1. Fr2AmBr4 (space group #139): r2SCAN+rVV10 net spin moment 1.00 μB per atom